Al4N3F3 (C2), (100) surface, 16.4 Å film | HSE06@PBE | calculated band gap: 2.90 eV